Calculated properties

With DFT (r2SCAN), we obtain for MnCo3Ga4 in No. 123 a total magnetic moment per atom of 0.2 μ_B/atom.

With r2SCANh, we obtain for Hg3BeSe4 in I-42m a total magnetic moment per atom of 0.0 μ_B/atom.

Calculations on NaReO4 in No. 88 with r2SCAN+rVV10 yield a total magnetic moment per atom of 0.0 μ_B/atom.

With hybrid DFT (HSE06), we obtain for Ti2SnO6 in No. 162 a total magnetic moment per atom of 0.0 μ_B/atom.

With DFT (r2SCAN), we obtain for FePd2Se2 in No. 72 a total magnetic moment per atom of 0.0 μ_B/atom.

Calculations on Sr2NiGe3 in Fmmm with DFT (PBEsol) yield a total magnetic moment per atom of 0.0 μ_B/atom.

With DFT (r2SCAN), we obtain for CaRh2B2 in I4/mmm a total magnetic moment per atom of 0.0 μ_B/atom.

Calculations on FeGe8As7Te20 in No. 8 with r2SCAN+rVV10 yield a total magnetic moment per atom of 0.0 μ_B/atom.

With r2SCAN+U, we obtain for In11CrMo12O48 in No. 65 (remark: the magnetic order is undecided) a total magnetic moment per atom of 0.2 μ_B/atom.

Calculations on CaGe in No. 63 with r2SCAN+rVV10 yield a total magnetic moment per atom of 0.0 μ_B/atom.

Calculations on BiScTe3 in No. 62 with r2SCAN+rVV10 yield a total magnetic moment per atom of 0.0 μ_B/atom.

Calculations on Sr2Pd4Zn5 in No. 69 with DFT (r2SCAN) yield a total magnetic moment per atom of 0.0 μ_B/atom.

Calculations on Ti5CN4 in No. 166 with r2SCAN+rVV10 yield a total magnetic moment per atom of 0.0 μ_B/atom.

With r2SCAN+rVV10, we obtain for ZrNiAl in No. 189 a total magnetic moment per atom of 0.0 μ_B/atom.

Calculations on La3Cu4 in No. 71 with DFT (r2SCAN) (remark: the magnetic order is undecided) yield a total magnetic moment per atom of 0.1 μ_B/atom.

Calculations on Mn2CrSbO6 in P21/c with r2SCAN+U+rVV10 yield a total magnetic moment per atom of 0.0 μ_B/atom.

With hybrid DFT (HSE06), we obtain for GaOF in No. 92 a total magnetic moment per atom of 0.0 μ_B/atom.

With r2SCAN+rVV10, we obtain for SrMg6Al2 in No. 123 a total magnetic moment per atom of 0.0 μ_B/atom.

With DFT (r2SCAN), we obtain for Zr6PtBi2 in No. 189 a total magnetic moment per atom of 0.0 μ_B/atom.

Calculations on Sr23Hf4SnO32 in Cmmm with DFT (r2SCAN) yield a total magnetic moment per atom of 0.0 μ_B/atom.

Calculations on HfTaSe4 in No. 12 with DFT (r2SCAN) yield a total magnetic moment per atom of 0.0 μ_B/atom.

Calculations on CuCdGaS3 in No. 8 with r2SCAN+rVV10 yield a total magnetic moment per atom of 0.0 μ_B/atom.

With DFT (r2SCAN), we obtain for Gd12BiTa3O28 in No. 12 (remark: the magnetic order is undecided) a total magnetic moment per atom of 0.6 μ_B/atom.

With DFT (LDA), we obtain for La4TeS3 in No. 166 a total magnetic moment per atom of 0.0 μ_B/atom.

With hybrid DFT (HSE06), we obtain for Li2NiSnO4 in No. 10 a total magnetic moment per atom of 0.0 μ_B/atom.

Calculations on Hf2Si in No. 140 with DFT (r2SCAN) yield a total magnetic moment per atom of 0.0 μ_B/atom.

Calculations on KAg23S8F8 in No. 1 with DFT (r2SCAN) yield a total magnetic moment per atom of 0.0 μ_B/atom.

Calculations on Ti4V7MoO28 in No. 1 with HSEsol yield a total magnetic moment per atom of 0.0 μ_B/atom.

With r2SCAN+U, we obtain for MgFe(CO3)2 in No. 148 (remark: the magnetic order is undecided) a total magnetic moment per atom of 0.0 μ_B/atom.

Calculations on As4Se3 in No. 62 with HSE06+D3 yield a total magnetic moment per atom of 0.0 μ_B/atom.

Calculations on Ti4AlSiN2 in No. 187 with DFT (r2SCAN) yield a total magnetic moment per atom of 0.0 μ_B/atom.

Calculations on FeSi2 in Cmce with DFT (r2SCAN) yield a total magnetic moment per atom of 0.0 μ_B/atom.